DFT results

rutile SnO2 (P42/mnm), (100) surface, 9.7 Å film by DFT (PBE) => electron affinity 6.6 eV [experiment: SnO2 (rutile, P42/mnm): electron affinity = 4.5 eV (approximate, from conduction band minimum versus vacuum)]
beta-cobalt metal(111) slab, thickness t = 14.0 Å by DFT (PBEsol) => density of states within about 0.2 eV of the Fermi level 1.075 states/eV per atom, spin polarisation near the Fermi level -70.46 %, largest spin moment on one atom 1.759 μB